Calculations on orthorhombic W4Mn3Cr5Ge2Si2 [No. 42] with HSE yield a computed band gap of 0.00 eV.